{"compound": "LaPt3Al2", "space_group": "Cmcm", "system": "neutral La interstitial, 24-atom cell", "method": "optB88-vdW", "density of states within about 0.4 eV of the Fermi level [states/eV per atom]": 0.442}
{"compound": "Y3LaAs4", "space_group": "No. 65", "method": "HSE12s", "density of states within about 0.4 eV of the Fermi level [states/eV per atom]": 0.062}
{"compound": "FeV3Nb2", "space_group": "No. 166", "system": "Mo at the Fe position (Mo(Fe)), on 1 of 4 sublattice sites", "method": "MS-B86bl", "density of states within about 0.4 eV of the Fermi level [states/eV per atom]": 0.866}
{"compound": "InRh2Zr2", "space_group": "No. 127", "system": "neutral interstitial In (In(i)), 30-atom supercell", "method": "r²SCAN", "density of states within about 0.4 eV of the Fermi level [states/eV per atom]": 0.602}
{"compound": "Sn2Cu5Ag", "space_group": "No. 25", "method": "r²SCAN", "density of states within about 0.4 eV of the Fermi level [states/eV per atom]": 0.243}
{"compound": "Y3C", "space_group": "No. 71", "system": "Ca at the Y position (CaY) (site 1 of 2), on 1 of 27 sublattice sites", "method": "r²SCAN+SOC", "density of states within about 0.4 eV of the Fermi level [states/eV per atom]": 1.003}
{"compound": "ZnRh3Ca2", "space_group": "No. 166", "system": "neutral vacancy on the Zn sublattice (VZn), 24-atom supercell", "method": "HSE12s", "density of states within about 0.4 eV of the Fermi level [states/eV per atom]": 0.473}
{"compound": "Mo3Ti5N4", "space_group": "No. 25", "system": "W at the Mo position (WMo) (site 1 of 3), on 1 of 6 sublattice sites", "method": "PBEsol", "density of states within about 0.4 eV of the Fermi level [states/eV per atom]": 0.672}
{"compound": "In3Sn", "space_group": "P4/mmm", "system": "neutral B interstitial, 32-atom cell", "method": "OFR2", "density of states within about 0.4 eV of the Fermi level [states/eV per atom]": 0.470}
{"compound": "HfZr5Al2N2", "space_group": "Amm2", "method": "PBEsol", "density of states within about 0.4 eV of the Fermi level [states/eV per atom]": 0.599, "shear modulus (Hill average) [GPa]": 94.26, "Young's modulus (Hill average) [GPa]": 232.8, "highest zone-centre vibration of the computed cell [cm⁻¹]": 532.9, "energy of mixing from Hf3AlN and Zr3AlN in the Cmcm structure [meV/atom]": 0.375, "Poisson's ratio (Hill average)": 0.235}
{"compound": "Heusler AlCo2Ta", "system": "Pd at the Al position (PdAl), on 1 of 8 sublattice sites", "method": "r²SCAN+rVV10", "density of states within about 0.4 eV of the Fermi level [states/eV per atom]": 0.392, "spin polarisation near the Fermi level [%]": 44.46, "net spin moment of the cell [μB]": 13.11, "largest spin moment on one atom [μB]": 1.074}
{"compound": "CoRh5La8", "space_group": "No. 82", "system": "Pd at the Rh position (PdRh) (site 1 of 2), on 1 of 10 sublattice sites", "method": "BLYP", "density of states within about 0.4 eV of the Fermi level [states/eV per atom]": 0.632}
{"compound": "BaZnIn4", "space_group": "P21/m", "system": "Rb substituting for Ba, 1 in 4", "method": "PBEsol", "density of states within about 0.4 eV of the Fermi level [states/eV per atom]": 0.394}
{"compound": "Si7C5Ge2", "space_group": "No. 119", "method": "MN12-L", "density of states within about 0.4 eV of the Fermi level [states/eV per atom]": 0.158}
{"compound": "Zr3AlC2 MAX phase", "space_group": "P63/mmc", "system": "Hf substituting for Zr (3-fold site), 1 in 24", "method": "HSE06", "density of states within about 0.4 eV of the Fermi level [states/eV per atom]": 0.216}
{"compound": "Nb2Ta3Hf2C7", "space_group": "No. 107", "system": "N at the C position (NC) (site 6 of 7), 7.14% N doping", "method": "r²SCAN", "density of states within about 0.4 eV of the Fermi level [states/eV per atom]": 0.283}
{"compound": "TaTi4Ge3", "space_group": "No. 15", "system": "As at the Ge position (AsGe) (next to 2 Ge and 8 Ti), on 1 of 12 sublattice sites", "method": "LDA", "density of states within about 0.4 eV of the Fermi level [states/eV per atom]": 0.867}
{"compound": "Pd3WTi2Ge3", "space_group": "No. 38", "system": "neutral vacancy on the Pd sublattice (VPd) (site 1 of 2), 36-atom supercell", "method": "OFR2", "density of states within about 0.4 eV of the Fermi level [states/eV per atom]": 0.727}
{"compound": "AlAg2BaSe4", "space_group": "No. 23", "system": "neutral vacancy on the Al sublattice (VAl), 32-atom supercell", "method": "HSE06", "density of states within about 0.4 eV of the Fermi level [states/eV per atom]": 0.242}
{"compound": "HgBa2CuO4", "space_group": "P4/mmm", "system": "neutral Hg-on-Ba antisite, 32-atom cell", "method": "r²SCAN", "density of states within about 0.4 eV of the Fermi level [states/eV per atom]": 0.120}
{"compound": "Al3CuNb2", "space_group": "No. 194", "method": "HSE03", "density of states within about 0.4 eV of the Fermi level [states/eV per atom]": 0.220}
{"compound": "W4Ge3Si5", "space_group": "No. 38", "system": "Al at the Si position (AlSi) (next to 3 Ge, 2 Si and 5 W), 20% Al doping", "method": "PBEsol", "density of states within about 0.4 eV of the Fermi level [states/eV per atom]": 0.254}
{"compound": "CoLaGeN", "space_group": "No. 129", "method": "vdW-DF2", "density of states within about 0.4 eV of the Fermi level [states/eV per atom]": 0.472}
{"compound": "NiRh2Ta", "space_group": "No. 123", "system": "neutral vacancy on the Rh sublattice (VRh), 32-atom supercell", "method": "PBEsol", "density of states within about 0.4 eV of the Fermi level [states/eV per atom]": 0.637}
{"compound": "K2LaRuO6", "space_group": "Fm-3m", "system": "neutral K vacancy, 30-atom cell", "method": "revTPSS", "density of states within about 0.4 eV of the Fermi level [states/eV per atom]": 0.450}
{"compound": "SnZn2Pt9", "space_group": "No. 123", "system": "Al at the Pt position (AlPt) (site 2 of 4), on 1 of 18 sublattice sites", "method": "PBEsol", "density of states within about 0.4 eV of the Fermi level [states/eV per atom]": 0.556}
{"compound": "Ti6P2O", "space_group": "No. 12", "method": "HSE06", "density of states within about 0.4 eV of the Fermi level [states/eV per atom]": 0.444}
{"compound": "NbTaCN", "space_group": "No. 156", "method": "LDA", "density of states within about 0.4 eV of the Fermi level [states/eV per atom]": 0.489}
{"compound": "RuTiGe", "space_group": "No. 62", "method": "HISS", "density of states within about 0.4 eV of the Fermi level [states/eV per atom]": 0.103}
{"compound": "delta-Al3Pd2", "method": "HSEsol", "density of states within about 0.4 eV of the Fermi level [states/eV per atom]": 0.193}
{"compound": "AuHf4C2S", "space_group": "No. 187", "system": "neutral vacancy on the C sublattice (VC), 32-atom supercell", "method": "HSE06", "density of states within about 0.4 eV of the Fermi level [states/eV per atom]": 0.368}
{"compound": "MgZr2Pt2", "space_group": "P4/mbm", "system": "neutral Zr vacancy, 30-atom cell", "method": "rev-vdW-DF2", "density of states within about 0.4 eV of the Fermi level [states/eV per atom]": 0.710}